DFT results

At the PBEsol on HSE06 geometries level, Cd on Ga's site next to Sn on Ga's site in wurtzite GaN [P63mc] (charge +1, spin 1/2, about Cs symmetry, nucleus: Ga with 4 N at 1.94 to 1.95 Å, 4.35 Å from the atom with the most spin, mean of 2 alike) (remark: the isotropic part lacks core polarization) shows an A_iso(⁶⁹Ga) of -11.0 MHz and an axial hyperfine coupling constant b of ⁶⁹Ga (with A∥ = a + 2b) of 0.81 MHz.